| formula | symmetry | system | functional | remark | conduction band minimum below the vacuum level [eV] | measured |
|---|---|---|---|---|---|---|
| α-UO₃ | P-3m1, trigonal | (10-10) surface plane, film thickness 16.3 Å | r2SCAN meta-GGA | - | 5.7 | - |
| LaLuO3 | P3m1 | (11-20) surface, 7.5 Å film | HSE06@PBE | - | 1.1 | - |
| CaZrP₂ | R3m, rhombohedral | (11-20) surface plane, film thickness 9.4 Å | r2SCAN meta-GGA | - | 3.9 | - |
| N₂S₃Cl₂ | - | two-dimensional crystal | DFT-LDA | doubtful | 4.8 | - |
| In₃Ga₂PSb₄ | Imm2, orthorhombic | (1 0 0) surface plane, film thickness 4.4 Å | DFT (PBEsol) | - | 4.0 | - |
| Tl₄InBr₅ | I4/m, tetragonal | (1 0 0) surface plane, film thickness 20.7 Å | HSE06 hybrid DFT | - | 2.8 | - |
| TlCu₃Se₂ | C2/m, monoclinic | (1 1 0) surface plane, film thickness 11.1 Å | DFT (PBEsol) | - | 4.0 | - |
| LiI | Fm-3m | (110) surface, 10.5 Å film | DFT (PBEsol) | - | 2.1 | LiI (Fm-3m): electron affinity = 1.4 eV |